TM run on In2Al5GaTe2Se2S4 in Cm (remark: doubtful: it includes the strain energy of another functional's geometry) finished: enthalpy of formation = -0.55 eV atom⁻¹
r2SCAN run on PbZrO3 in Imma, Cu substituting for Pb, 1 in 8 finished: energy of substitution = 3.56 eV
HSE06 run on AuSbSrTe3(010) in P2_1/m, 4.4 Å film finished: valence band maximum below the vacuum level = 5.37 eV
vdW-DF3-opt2 run on ZrTa3Al2C2 in P3m1 finished: electronic DOS in a window of about ±0.2 eV centered on the Fermi energy = 0.347 states/eV per atom